| Formula | Symmetry | Case | Theory | Remark | Result |
|---|---|---|---|---|---|
| periclase (magnesium oxide) | - | point defect Cl_{O}, most stable geometry for each charge state | HSE06 | not checked against measurements | isotropic principal value of the elastic dipole (positive if it expands the crystal) (charge +1, Fermi level at the valence band top) 14.4 eV |
| CsCl-type nickel monoaluminide | - | point defect Ge_{Al} | PBEsol | not checked against measurements | isotropic principal value of the elastic dipole (positive if it expands the crystal) 0.6 eV |
| diamond cubic Si | Fd-3m | Te on Si's site, in its lowest form at each charge | HSE06 | - | isotropic principal value of the elastic dipole (positive if it expands the crystal) (charge +2, Fermi level at the valence band top) 8.2 eV |
| β-silicon carbide | - | point defect Ga_{Si}, most stable geometry for each charge state | r2SCAN | not checked against measurements | isotropic principal value of the elastic dipole (positive if it expands the crystal) (charge -1, Fermi level at the valence band top) 6.3 eV |